Simulation summary

At the MS-PBEl level, a FeIr₂Pt(100) slab (space group I-4m2) (film 7.6 angstroms in thickness) shows a net magnetization of 0.9 μB/atom. At the optPBE-vdW level, CaCo₂As₂ (space group P4/nmm) shows a net magnetization of 0.1 μB/atom. According to PBEsol, a thin film exposing the (11-20) face of Fe₆Co (parent-cubic {321} orientation, with a thickness of about 10 Å) has a net magnetization of 2.4 μB/atom. At the HSEsol level, a MnCo₂Ga₃(110) slab (space group P4/mmm) (film 5.9 angstroms in thickness) (remark: doubtful: the run may have ended in a false, metastable or unconverged electronic or spin state) shows a net magnetization of 1.1 μB/atom. According to r2SCAN, the (110) surface of FeRh2In (space group Fm-3m) (8.7 Å film) has a net magnetization of 1.1 μB/atom. At the PBEsol level, a FeCoSi(010) slab (space group Pnma) (film 3.7 angstroms in thickness) shows a net magnetization of 1.1 μB/atom. At the PBEsol level, a thin film exposing the (110) face of MnFe₃PtPd (~8 Å thick, indexed on the ordered crystal's axes) (remark: doubtful) shows a net magnetization of 1.4 μB/atom. According to r2SCAN, a Ti₄VGe₃(100) slab (space group I4/mcm) (film 9.9 angstroms in thickness) has a net magnetization of 0.3 μB/atom. According to vdW-DF2, VTe2 (space group R3m) has a net magnetization of 0.3 μB/atom. According to PBEsol, a MnFe₂Pt(100) slab (space group I4/mmm) (film 7.2 angstroms in thickness) (remark: not the ground state) has a net magnetization of 2.3 μB/atom. According to rVV10, Cu₂MoCl₆ (space group R3) has a net magnetization of 0.2 μB/atom. At the GAM level, a (10-10) film of Sc2Co3Al (about 9 Å thick (on the ordered crystal's own axes)) shows a net magnetization of 0.4 μB/atom. According to PBEsol, a BaRuPtO₆(11-20) slab (space group P312) (film 10.5 angstroms in thickness) has a net magnetization of 0.1 μB/atom. According to r2SCAN, a Cu₂FeAlO₄(10-10) slab (space group P-3m1) (film 9.8 angstroms in thickness) has a net magnetization of 0.6 μB/atom. At the PBEsol level, the (100) surface of BaCoSi (space group P4/nmm) (7.8 Å film) shows a net magnetization of 0.0 μB/atom. At the HSE06 level, PtPd₄Ni₄ (space group I4/mmm) shows a net magnetization of 0.6 μB/atom.